Simulation summary

| crystal | symmetry | case | functional | remark | result |
|---|---|---|---|---|---|
| Ge(100)-(2×1), with one H on each dimer atom | - | etch step (*Ge)2Ge(OH)2 + H2O(g) + NH3(g) → (*Ge)Ge(OH)3 + *GeH + NH3(g) (H2O breaking the Ge-Ge back bond, with NH3 as the proton's relay; once the site has reacted with 1 H2O), 1.28 nm² cell | HSE06-D3(BJ)//r²SCAN+rVV10 | its k-points omit Γ, so the gap may be too wide; the saddle covers only a later part of the step | calculated thin-slab energy gap at the reaction saddle point, taking surface states into account 1.79 eV |
| H-adsorbed monolayer MoS2 at a coverage of 1.4 H nm⁻² | - | 1.40 nm² surface cell | r²SCAN+rVV10 | from a provisional projection | ⟨ICOHP⟩ of H–S bonds, added H bound to 1 S -5.96 eV; mean ICOBI per H–S bond, added H with 1 S neighbors 0.70 |
| gaseous TaF4(NiPr2) | - | name: (diisopropylamido)tetrafluorotantalum | ωB97X-D3(BJ) | - | stockholder (Hirshfeld) charge on Ta 0.88 e; Hirshfeld charge q(F) per atom -0.24 e; Hirshfeld charge on the diisopropylamide ligand 0.09 e |
| SiO2 α-quartz (0001) with 9.7 geminal Si–OH per nm², following replacement of 6.3 OH per nm² with Cl | - | one impact of a neutral 50 eV Ar atom, normal incidence, aimed 0.1 Å from the highest Si atom, on a line passing 1.97 Å from Cl 2.7 Å above the top and 1.32 Å from H 1.7 Å above the top, slab at 0 K, depth measured below the host's highest atom, negative above it | r²SCAN molecular dynamics | the total energy wasn't well conserved; one trajectory, not a mean | slab kinetic energy at 493.9 fs 8.48 eV; slab kinetic energy at 534.7 fs 7.65 eV |
| substitutional P on an In site near the Al2O3/InP(001) interface with In-terminated InP | - | 0.4 Å into the InP from interface 1, the upper cation-terminated (001) face of InP against Al2O3, at a site bonded to 3 O + 2 P, Fermi level at the VBM of InP, against black P and tetragonal In | DFT-HSE06 | one site in one model; a hybrid's energy for a metal is a doubtful reference; not checked against measurements | E_f (q = +1) 1.30 eV; E_f (q = -1) 3.86 eV; E_f (q = -2) 5.37 eV |
| hydroxylated m-ZrO2(-111) slab carrying 4.5 bridging OH groups per square nanometre | - | reaction O-H* + Zr(OMe)4 → O-Zr(OMe)3* + MeOH (first ligand exchange), 1.33 nm² supercell | r²SCAN+rVV10 | charges from the smooth valence density | Bader charge QB (reacting H, TS) 0.63 e; Bader charge QB (reacting Zr, TS) 2.63 e |
| wurtzite gallium nitride | P63mc, hexagonal | F_i–Sn_Ga center, charge state +1, C1 symmetry | DFT-r2SCAN | - | d_min(F–Ga) at the defect 1.903 Å; total spin magnetic moment 1 Bohr magnetons |
| zinc-blende GaP | F-43m | Te on P's site next to interstitial H, in its lowest form at each charge | DFT-r2SCAN | not checked against measurements | relaxation volume in charge state 0 18.3 Å3; biaxial strain coefficient of the formation energy, (001) plane, tensile strain positive, charge state q = 0 -115 meV/%; strain coefficient of the formation energy for uniaxial stress along [110], tension positive, charge state q = 0 -56 meV/% |
| 3C-SiC | F-43m | Be on Si's site, net spin 1 μB at charge -1 and 0 μB at charge -2 | DFT-r2SCAN | from an extrapolated curve; such barriers missed their lab check, and real ones can be far lower | Marcus electron-capture barrier, q = -1 0.03 eV; classical hole-capture energy barrier from the crossing of the configuration-coordinate curves, initial charge -2 0.15 eV; Marcus hole-capture barrier, q = -2 0.06 eV |
| Se site substituted by CO in free-standing 2D 1T-PtSe2 | - | - | DFT-HSE06 | an unsure charge correction; such values missed their lab check | E(1+/2+) - E_VBM -0.36 eV; E_CBM - E(1+/2+) 2.34 eV; vacuum-referenced (+2/+1) charge transition level -6.49 eV |
| β-silicon nitride | - | Si_N–Al_Si center, charge +1, spin 1/2, on the N site with 3 Si at a mean 1.73 Å, about C1 symmetry, nucleus: N with 2 Si at 1.68 to 1.71 Å and 1 Al at 1.79 Å, 2.67 Å from the atom with the most spin | PBEsol on HSE06 geometries | this charge is never the stable one; the sign means little, as η is near 1 | e²Qq/h (¹⁴N) -0.94 MHz |
| wz-ZnO:Na,Sc with 8.33% Na and 8.33% Sc as percentages of all cation sites | - | fully relaxed Zn40Na4Sc4O48 supercell, one special quasi-random structure | DFT-HSE06 | not checked against measurements | ε11^S (static, ⊥ c) 8.21; clamped static relative permittivity along the c axis 9.93 |
| tetragonal titanium aluminum nitride TiAlN2 | I41/amd, tetragonal | Rh_N, atomically ordered alloy | DFT-r2SCAN | not checked against measurements | dissolution energy of Rh with bulk Rh and N2 as reference states 8.19 eV |
| ferroelectric o-phase (Pca21) Hf0.5Zr0.5O2 (001) layer between two grounded Ti-terminated TiN (111) contacts | - | 8 cation planes thick, ordered alloy, rock-salt TiN strained to fit the film, abrupt single-domain model, polarization counted from cubic fluorite, polarized from bottom to top, with one O vacancy between cation planes 5 and 6 from the bottom, on a site that is threefold in the bulk, one per 79 Å², neutral cell | LDA on r²SCAN+rVV10 geometries | not checked against measurements; the film became distorted at an interface | E_f(vacancy) (vs. O2 at 0 K, uncorrected) 6.73 eV |
| the reaction Al(Me-amd)Cl2* → Al(Me-amd)Cl* + Cl* on Al-terminated NiAl(100) | - | Me-amd: N,N'-dimethylacetamidinate | rev-vdW-DF2 | this method missed its lab check | forward barrier Ea,fwd, referenced to the adsorbed reactant 0.46 eV; transition-state energy referenced to the vapour-phase reactant -3.04 eV |
| periclase (magnesium oxide) | - | N_O–F_O center, charge +1, spin 1/2, about C2 symmetry, nucleus: Mg with 5 O at 2.05 to 2.11 Å and 1 N at 2.17 Å, 2.17 Å from the atom with the most spin, mean of 2 alike | PBEsol on HSE06 geometries | the isotropic part lacks core polarization | A_iso(²⁵Mg) -2.99 MHz; b(²⁵Mg) = (A∥ − a)/2 -1.49 MHz |
| cubic gallium antimonide (GaSb) | F-43m, cubic | Ga primary knock-on atom (PKA), E_PKA = 24.8 eV, one run, T = 0 K, 144 atoms, CN = 4 (Sb), initial velocity along [-1 0.15 0.55], 46° off the PKA→bonded neighbor vector, impact parameter b = 1.2 Å to Sb 4.9 Å ahead | DFT-r2SCAN | not checked against measurements | maximum potential energy along the trajectory relative to the perfect crystal 19.21 eV |
| c-silicon | - | C_Si–Au_Si center, ground-state configuration in each charge state | DFT-r2SCAN | the spin is unsure | minimum principal component of the elastic dipole tensor, charge state -1, Fermi level at the valence band maximum (positive for expansion) -16.8 eV; middle principal elastic dipole moment at charge -1, Fermi level at VBM (sign convention: positive expands the crystal) -16.8 eV; largest principal elastic dipole component, q = -1, Fermi level referenced to and set at the VBM (positive sign for lattice dilation) -5.4 eV |
| gas-phase ligand exchange Rh(acac)(cod) + AlI3 → Rh(cod)I + Al(acac)I2 | - | acac: acetylacetonate, cod: 1,5-cyclooctadiene | ωB97M-V//ωB97X-D3(BJ) | not checked against measurements; a far lower saddle may exist | enthalpy change at 298 K from the separated reactants to the singlet activated complex of step 1 of 2 -48.0 kJ/mol |
| In3AlAs4 | P-43m | K on Al's site, an ordered alloy, with the pure elements as reservoirs | DFT-HSE06 | not checked against measurements | defect formation energy E^f for a mid-gap Fermi level 3.33 eV; thermodynamically stable charge state at EF = E_VBM + Eg/2 0.00 e; defect formation energy at the valence band maximum (q = +1) 3.22 eV; defect formation energy at the valence band maximum (q = 0) 3.33 eV; defect formation energy at the valence band maximum (q = -1) 3.85 eV; defect formation energy at the valence band maximum (q = -2) 4.48 eV |
| S diffusion along the Σ9 (221)[1-10] STGB in fcc Rh | - | - | RPBE | the same calculation in r2SCAN missed its lab check | activation energy for migration of the S–vacancy pair on Rh sites along [1-10] 0.86 eV; activation energy for migration of the S–vacancy pair on Rh sites along [11-4] 1.30 eV; Em(S_i) along [1-10], interstitial or interstitialcy 0.66 eV |
| hexagonal lanthana | - | H_i–Y_La center, charge 0, spin 1/2, about Cs symmetry, nucleus: O with 4 La at 2.35 to 2.43 Å and 1 H at 2.48 Å, 2.48 Å from the atom with the most spin | DFT-HSE06 | this charge is never the stable one | l = 1 component of the spin population in the atom's PAW sphere 0.047 electrons |
| ceria (cerium dioxide) | - | P_i | r²SCAN with HSE06 band edges | a lower state may be missing; r2SCAN misplaces the host's 4f levels; an unsure finite-size correction; the host's gap may be too narrow | E(1+/5+) - E_VBM 2.74 eV; E_CBM - E(1+/5+) 0.89 eV |
| a-In–Ga–Zn–O with cation ratio In:Ga:Zn = 2:1:2 | - | O atom (bonded to 1 In and 3 Zn; 3.28 Å from the defect) at an O vacancy (charge 0; the missing O was bonded to 1 In, 1 Ga and 1 Zn; nearest metals Ga at 1.7 Å, Zn at 1.8 Å, Zn at 2.6 Å, In at 2.9 Å and Ga at 3.7 Å) | HSE06 on r²SCAN geometries | such values missed their lab check; a learned potential made the glass | ¹⁷O quadrupole coupling constant (C_Q) -3.00 MHz |